Q: What does r2SCAN on r2SCAN+rVV10 geometries give for a surface Al atom (bonded to 3 N, and to Cl of the adsorbate; 1.5 Å below the adsorbate-free surface's top heavy atom) beside reacted SiH2Cl2 (split into ClFH2Si (with F from the slab, with no bond to the surface) and Cl (on Al)) on AlN(10-10), with one F on each top Al and one H on each top N (coverage 1.08 per nm²) (remark: other products may be lower)?
A: The Q_Bader of Al (ground state) is 2.40 e and the net Bader charge of the core-ionized aluminum atom, core-hole charge included is 2.67 e.